Simulation summary

With LDA+SOC, we obtain for AlAsGa₂Se₃ [Cm] (remark: doubtful: the gap is so narrow that the bands may be crossed or inverted) a calculated band-gap energy of 0.11 eV.

With r2SCAN, we obtain for Hg₂MgTe₅Zn₂ [Imm2] a wavenumber of the lowest-lying optical phonon at the Brillouin zone centre (negative if imaginary) of 21.80 cm⁻¹.

With HSE06, we obtain for Cu₅Si (pentacopper silicide) [R32] an average DOS within approximately ±0.2 eV of the Fermi level of 0.224 states/eV per atom.

Calculations on B4As3P [P-43m] with AM05 (remark: doubtful) yield a static relative permittivity of 9.9.

With PBEsol, we obtain for Na₃SbS₄ (sodium thioantimonate) [P4̄3m] an enthalpy of formation of -0.71 eV atom⁻¹.

Calculations on Ca2PdCu [Fm-3m] with PBEsol yield a wavenumber of the lowest-lying optical phonon at the Brillouin zone centre (negative if imaginary) of 66.55 cm⁻¹, a dimensionless electron–phonon coupling λ_el-ph of 0.339 and an electron mean free path at 300 K of 10.59 nm.

With r2SCAN, we obtain for Ga₂N [P6₃mc] an average DOS within approximately ±0.2 eV of the Fermi level of 0.139 states/eV per atom.

With r2SCAN, we obtain for In₆O₁₂Sr₄Te [I4̄3m] a direction-averaged optical dielectric constant of 3.266, a long-wavelength index of refraction (isotropic average) of 1.807 and a n_e − n_o of 0.000.

With LAK, we obtain for Li2PbGeS3Se [Cm] (remark: doubtful: it includes the strain energy of another functional's geometry) an enthalpy of formation of -0.98 eV atom⁻¹.

With PET-OMat-S (machine-learned potential), we obtain for BaCrNiAs2 [I-4m2] a C44 of 35.39 GPa, a Poisson's ratio ν_H in the Hill approximation of 0.275, a v_L (polycrystal) of 4.034 km/s, an aggregate shear-wave velocity V_S of 2.247 km/s and a Debye temperature from elastic constants of 269.9 K.

With OFR2, we obtain for SiSn [P3m1] (+2.4% biaxial strain in the (10-10) plane) a calculated band-gap energy of 0.00 eV.

With HISS, we obtain for Ge₂STe₃ [Cm] a calculated smallest direct gap of 1.052 eV.

Calculations on MoNb₇Ta₄ [I4/mmm] with SevenNet-0 (machine-learned potential) yield a G_VRH of 12.02 GPa, a modulus of elasticity (Hill average) of 35.33 GPa, a max. Γ phonon freq. (computed cell) of 164.9 cm⁻¹, a mixing enthalpy with respect to P4/mmm TaMo₂ and P4/mmm TaNb₂ of -28.46 meV atom⁻¹, a Poisson's ratio ν_H in the Hill approximation of 0.470 and a v_L (polycrystal) of 4.317 km/s.

With PBEsol, we obtain for CuIrNi [I4mm] (at 10 GPa) a wavenumber of the lowest-lying optical phonon at the Brillouin zone centre (negative if imaginary) of 156.1 cm⁻¹.

With HSE06, we obtain for Co₄FeGe₃ [P4/mmm] an enthalpy of formation of -0.09 eV atom⁻¹.

With r2SCAN, we obtain for Ba₂O₆SbSc [Fm3̄m] (+0.75% biaxial strain in the (001) plane) a theoretical density of 6.359 g cm⁻³, a mean nearest-neighbor separation of 2.193 Å, a distance from oxygen to the closest atom in its first coordination shell of 1.993 Å, a maximum distance from O to its first-shell neighbors of 2.133 Å and an out-of-plane strain normal to (001) of -0.474 %. In experiments on unstrained Ba2O6SbSc (tetragonal), the density is 6.54 g/cm³.

Calculations on Al₂N₄SnZn [I4̄2m] with r2SCAN (remark: without LO-TO splitting) yield a highest optical phonon frequency at Γ of 691 cm⁻¹.

Calculations on OPt₂S [Fmmm] with PBEsol yield a volume per atom of 15.3 Å³/atom.

With r2SCAN, we obtain for MgIn₂O₄ (magnesium indium oxide) [R3m] a theoretical density of 5.961 g cm⁻³, a mean nearest-neighbor separation of 2.078 Å, an a of 6.347 Å, a lattice parameter c of 15.23 Å and a first-shell ⟨d⟩ at the In site of 2.156 Å.

With PET-OMAD-S (machine-learned potential), we obtain for HfW₃ [P4/mmm] a B_0 of 230 GPa.

With PBEsol, we obtain for LaO₂Y [R3̄m] (at 4.5 GPa) a volume per atom of 19.5 Å³/atom.

Calculations on ClI₂Rb₃ [P3̄m1] with AM05 yield a calculated smallest direct gap of 3.850 eV.

Calculations on Ba2La2Cu2S4TeSe [Amm2] with r2SCAN yield a calculated band-gap energy of 1.31 eV.

Calculations on PbSe2 [Pa-3] with r2SCAN (remark: without LO-TO splitting) yield a highest optical phonon frequency at Γ of 270 cm⁻¹.